Computed values

We ran rVV10 on ZrSn$_{2}$S$_{2}$Se$_{4}$ [P3m1, No. 156] and found that its G$_{H}$ is 19.57 GPa, its VRH Young's modulus is 49.65 GPa, its c$_{11}$ is 103.7 GPa, its c$_{12}$ is 28.78 GPa and its c$_{13}$ is 16.23 GPa.
When Sr$_{2}$GeSiN$_{4}$ [I$\bar{4}$, No. 82] is calculated with PET-OMAD-S+D3(BJ) (machine-learned potential), the G$_{H}$ is 62.65 GPa, the VRH Young's modulus is 161.7 GPa, the c$_{11}$ is 293.7 GPa, the c$_{12}$ is 77.69 GPa, the c$_{13}$ is 93.74 GPa and the c$_{33}$ is 128.5 GPa.